C2H5OH(ads) on clean Ni(111), intact molecule, surface coverage 1.20 nm^-2
functional: r²SCAN+rVV10
d$_{min}$(O_ads-Ni_surf): 2.10 angstrom
largest adsorption-induced change in C-O bond length: 0.027 angstrom